First-principles data

| crystal | symmetry | system | functional | remark | result |
|---|---|---|---|---|---|
| AlIn₂P₄Y | I4/mmm | - | HSE06 | - | calculated band gap 0.0 eV |
| C₁₀H₆Cl₂AuI₄N₂ | P1̄ | -3% equibiaxial strain in (001), other strain components zero | HSE06+D3(BJ) | - | electronic DOS in a window of about ±0.4 eV centered on the Fermi energy 0.112 states/eV per atom; energy difference ΔE with respect to the unstrained lattice 3.614 meV/atom; mean biaxial stress (tension positive) -1.215 GPa |
| AgBC4N4 | P-43m | -1.6% biaxial strain in the (001) plane | r2SCAN+rVV10 | - | optical transition energy (median) 8.271 eV |
| PtW₃ | Pm3̄n | +2% equibiaxial strain in (001), other strain components zero | EAM (force field) | - | energy difference ΔE with respect to the unstrained lattice 27.90 meV/atom; mean biaxial stress (tension positive) 13.20 GPa |
| perfluoronaphthalene (C₁₀F₈) | - | +0.8% [010] uniaxial strain | HISS | - | calculated band gap 4.3 eV |
| Ta6AgAu | Pm-3 | - | LDA | doubtful: it includes the strain energy of another functional's geometry | enthalpy of formation 0.1 eV atom⁻¹ |
| Fe₄Ni₃Pt | C2 | +1.5% [100] uniaxial strain | HSE06 | - | magnetic moment per atom 1.9 μB/atom |
| CoNbNi | Cmcm | - | SCAN+rVV10 | - | electronic DOS in a window of about ±0.2 eV centered on the Fermi energy 0.726 states/eV per atom |